We ran the study of a defect in DD-RSH-CAM (with r2SCAN+rVV10's lattice and size correction) on a mercury vacancy in Ag₂HgSnTe₃S (Cm, no. 8) and found that its defect's acceptor level by DD-RSH-CAM, above the valence-band top is 0.35 eV and its defect's deepest level by DD-RSH-CAM, from the nearer band edge is 0.35 eV.
When Sr$_{23}$SnNb$_4$O$_{32}$ (Cm) is calculated with hybrid DFT (HSE06), the calculated band gap is 1.13 eV.
When the ZnSnBiAs (01-12) surface (R3m) is calculated with RPBE, the surface energy is 0.22 J/m².
When the La$_3$BeSi$_3$ (0 0 1) surface (Imm2) is calculated with DFT (r2SCAN), the surface energy is 0.63 J/m².
When the neutral selenium vacancy (VSe) in rock-salt BaSe (Fm-3m) is calculated with r2SCAN+rVV10, the change of the net moment by a vacancy is 0.96 μB.
When the AgHgBr$_3$ (0 1 0) surface (P2$_1$/m) is calculated with r2SCAN+D4, the ionization energy is 6.59 eV.
We ran r2SCAN, against HSE06's band edges on interstitial Cu in ScGa3N4 (Cm) and found that its defect's deepest level, from the nearer band edge is 0.67 eV.
When Ca$_3$N$_2$ (C2/m) is calculated with DFT (r2SCAN), the volume is 17.1 Å³ per atom.
When Dy5Ge3C (P63/mcm) is calculated with DFT (r2SCAN), the density is 8.62 g/cm³, the energy above competing phases is 29 meV/atom and the states at Fermi level is 0.73 per eV per atom.
When ilmenite-type ZnSnO$_3$ (R-3) is calculated with DFT (r2SCAN), the volume is 11.4 Å³ per atom.
When the (110) surface of Heusler Co2MnGa (Fm-3m) is calculated with RPBE (remark: on (110), next to Co and Mn), the energy of H2S's fragments side by side in RPBE is -2.41 eV.
We ran HSE06 with spin-orbit coupling where it matters, at 300 K on kesterite-type Ag₂ZnGeS₄ and found that its density-of-states mass of the holes in HSE06 is 1.30 mₑ.
When InCrTeO$_6$ (P-31c) is calculated with r2SCAN+U+rVV10, the calculated least direct gap is 2.00 eV and the calculated band gap with spin-orbit coupling is 1.80 eV.
We ran the study of a defect (r2SCAN, against HSE06's band edges) on carbon at an interstitial site (C$_{i}$) in PdGe$_{64}$ (R-3m) and found that its defect's formation energy in mid-gap, under the growth that favours it is 3.86 eV and its interstitial's formation energy in mid-gap, from its element is 3.86 eV.
When Sr$_{24}$Ca$_7$PdO$_{32}$ (R3m) is calculated with DFT (r2SCAN), the formation energy is -2.90 eV per atom.
We ran r2SCAN+rVV10 on the neutral selenium vacancy (VSe) in Mg$_2$SnSe$_4$ (I-4) and found that its change of the net moment by a vacancy is 0.00 μB.